Simulation summary

CrSnO4 (I-4m2, No. 119), neutral chromium interstitial (Cr_{i}), supercell size: 30 atoms, reference: pure elements by HSE06 (remark: doubtful: it includes the strain energy of another functional's geometry) => formation energy -4.49 eV
body-centered tetragonal Ga, (110) face, 18.0 Å slab by PBEsol+D3 => work function 4.30 eV [measured: Ga (Cmce): work function = 4.12 eV (photoelectric)]
BaB2GeO6 (R-3, No. 148), substitutional sulfur impurity at the oxygen site (SO), substituted fraction x = 1/24 by PBEsol => substitution energy 3.89 eV
CaZnGa3 (I-4m2, No. 119) by PBEsol => lowest optical phonon at the zone centre (negative if imaginary) 60.88 cm⁻¹
RhCo3Pt (R3m, No. 160), (11-20) face, 7.8 Å slab by PBEsol => density of states within about 0.2 eV of the Fermi level 1.270 states/eV per atom, spin polarisation near the Fermi level -32.41 %, largest spin moment on one atom 1.979 μB
Cs3GaF6 (R-3) by PBEsol => formation energy -2.81 eV per atom
Ca3Mg3In2 (P-62m, No. 189) by PBEsol (remark: without LO-TO splitting) => highest zone-center phonon frequency 199 cm⁻¹
In5P2As2Sb (Cm, No. 8), (010) face, 8.6 Å slab by HSE06 => surface energy 0.52 J/m²
PdBiS (P213, No. 198), neutral palladium vacancy (VPd), supercell size: 24 atoms, reference: pure elements by HSE06 (remark: doubtful: it includes the strain energy of another functional's geometry) => formation energy 1.42 eV
CaSn2, film with its surfaces parallel to the (10-10) planes, ≈12 Å thick, Sn → Pb substitution at the outermost Sn sites by HSE06 => calculated band gap 0.00 eV
CrFeCoGa (F-43m, No. 216), (110) face, 6.0 Å slab by MACE-MPA-0 (machine-learned potential) => surface energy 1.90 J/m²
MgAl2O4 (I41/amd, No. 141), substitutional chromium impurity at the magnesium site (CrMg), substituted fraction x = 1/4 by r2SCAN => net spin moment of the cell 4 μB, largest spin moment on one atom 3.660 μB